Computed values

hexagonal Gd2O3 [#164] | PBE | unit-cell edge length a 3.741 angstrom | c-axis lattice parameter 5.963 angstrom | density 8.329 g cm⁻³ | mean nearest-neighbour (NN) spacing 2.324 angstrom | average nearest-neighbor distance around Gd (CN = 7) 2.425 angstrom; vs expt.: Gd2O3 (cubic D5_3, Ia-3): density = 7.407 g/cm³
monoclinic HfCl4 [#13] | GLLB-SC (remark: doubtful) | orientationally averaged effective hole mass (harmonic average) 1.809 m₀
InS, freestanding sheet, 2L, θ = 180°, S atop S | PBE+D3(BJ) | unit-cell edge length a 3.867 angstrom | mean nearest-neighbour (NN) spacing 2.534 angstrom | thickness d from the bottommost to the topmost atom 14.00 angstrom | center-to-center interlayer distance 8.803 angstrom
InGaSeTe, freestanding sheet, untwisted bilayer, Se facing a hollow of the other layer | r2SCAN+D3(BJ) (remark: doubtful) | valence band maximum below the vacuum level 5.06 eV
GaSe, freestanding sheet, bilayer, one layer rotated by 180°, Se at the hollow site | LDA | theoretical minimum vertical band gap 1.561 eV
CoNiSi2Ge2 [P4mm], 1 + 1 superlattice | PBEsol | enthalpy of formation -0.38 eV atom⁻¹
WSSe, freestanding sheet | r2SCAN+D3(BJ)+SOC (remark: doubtful) | valence band maximum below the vacuum level 4.99 eV
TaVCN [Pmn21], 1 + 1 superlattice | PBEsol | density 10.77 g cm⁻³ | mean nearest-neighbour (NN) spacing 2.129 angstrom | unit-cell edge length a 2.893 angstrom | unit cell dimension b 5.515 angstrom | c-axis lattice parameter 4.986 angstrom | average nearest-neighbor distance around N (CN = 6) 2.168 angstrom
rhombohedral Na2TaNbO6 [#146] | r2SCAN | enthalpy of formation -2.86 eV atom⁻¹
Hf5Ti5Nb2 [Pm], 1 + 1 superlattice | MS2 | electronic density of states near the Fermi level (within about 0.4 eV) 1.336 states/eV per atom
orthorhombic ordered WGe0.25Si1.75 [#44] | SevenNet-l3i5 (machine-learned potential) | polycrystalline shear modulus in the Voigt-Reuss-Hill approximation 97.48 GPa | E_Hill 254.4 GPa | ν_VRH 0.305 | v_L (polycrystal) 5.900 km/s | v_t (polycrystal) 3.125 km/s | θ_D from the mean sound velocity 432.2 K
TaS2, sheet, two layers, parallel, S over S | LDA | workfunction 6.19 eV